Simulation summary

Task: estimate the LAK on r²SCAN geometries result for an In atom (neighbours O at 2.05, 2.06, 2.12, 2.16 and 2.20 Å; nearest metal Zn at 3.10 Å; 5.12 Å from the defect) at an O vacancy (charge +1; the missing O was bonded to 1 Ga and 2 Zn; nearest metals Ga at 1.5 Å, Zn at 1.8 Å, Zn at 2.1 Å, Zn at 3.4 Å and Ga at 3.6 Å) in a-InGaZnO4 (low density, 5.24 g/cc) (remark: a learned potential made the glass; this form is never the stable one in HSE06).
Answer: s-projected atomic spin population (PAW sphere) 0.003 electrons, atomic p spin population (PAW sphere) 0.002 electrons and spin-up minus spin-down d occupation in the atom's PAW sphere 0.001 electrons